Computed values

[r²SCAN] barium strontium nickel silicide (BaSrNi4Si2) (P-6m2): colour CIELAB (L*) = 74, colour CIELAB (a*) = -1, colour CIELAB (b*) = -1, colour CIELAB (C*) = 1
[r²SCAN] lanthanum cobalt germanide (LaCo6Ge6) (P6/mmm): interband ε2 (0.5 eV) = 36, interband ε2 (0.75 eV) = 62, interband ε2 (1 eV) = 39, interband ε2 (1.25 eV) = 32, interband ε2 (1.5 eV) = 28, interband ε2 (2 eV) = 21
[r²SCAN] Hf3Pd (Cmcm): interband ε2 (0.5 eV) = 56, interband ε2 (0.75 eV) = 54, interband ε2 (1 eV) = 43, interband ε2 (1.25 eV) = 33, interband ε2 (1.5 eV) = 32, interband ε2 (2 eV) = 25
[r²SCAN] yttrium germanide (Y2Ge3) (P4/mbm): mean Bader basin volume (Y) = 16.4 Å³, mean Bader basin volume (Ge) = 25.5 Å³
[r²SCAN] scandium iridium germanide (Sc2IrGe) (P21/m): resistivity times mean free path along worst axis = 47.0 ×10⁻¹⁶ Ω m²
[r²SCAN] Sc-Ni-In compound Sc4NiIn12 (Im-3m): field gradient Vzz (Sc) = 1.74 ×10²¹ V/m², field gradient's asymmetry (Sc) = 0.00, quadrupole coupling size (Sc) = 9.25 MHz, highest NQR line (Sc) = 1.98 MHz, field gradient Vzz (Ni) = 0.00 ×10²¹ V/m²
[HSE] HgNaBrF2 (P21/m): computed least direct gap = 3.61 eV, computed band gap with spin-orbit coupling = 3.44 eV, computed least direct gap with spin-orbit coupling = 3.47 eV
[r²SCAN] CuGeP2 (I-42d): interband ε2 (0.5 eV) = 28, interband ε2 (0.75 eV) = 18, interband ε2 (1 eV) = 11, interband ε2 (1.25 eV) = 7.4, interband ε2 (1.5 eV) = 7.9, interband ε2 (2 eV) = 2.2
[r²SCAN] Ba-Mg-Au compound BaMgAu2 (R-3m): states at the Fermi level per eV per atom of its element (Ba 5d) = 0.74, states at the Fermi level per eV per atom of its element (Au 5d) = 0.040
[r2SCAN+rVV10] C22H15ClN2 (P-1): hole mass (at 2° from [101]) = 2.0 m_e, hole mass (at 12° from [10−1]) = 2.4 m_e
[r²SCAN] ZrPt3Al2 (P63/mmc): colour CIELAB (L*) = 70, colour CIELAB (a*) = 1, colour CIELAB (b*) = 2, colour CIELAB (C*) = 2
[r²SCAN] PdTeS (C2/m): colour CIELAB (L*) = 82, colour CIELAB (a*) = 0.00, colour CIELAB (b*) = 8, colour CIELAB (C*) = 8